Computed values

C₅H₄CoNO₃P in P2₁/c by r2SCAN+rVV10 shifted to the HSE06 gap -> absorption threshold for vertical transitions at α = 1 μm⁻¹ 4.02 eV, computed absorption threshold measured from the band-gap energy 0.30 eV, absorption threshold for vertical transitions at α = 10 μm⁻¹ 4.28 eV, direct optical absorption coefficient α at λ = 589 nm 0.00 per μm, ideal PCE at 0.5 μm absorber thickness (direct transitions only) 0.1 %
Co₂Fe₃W(PO₄)₆ in R3 by hybrid DFT (HSE06) -> computed E_gap 2.00 eV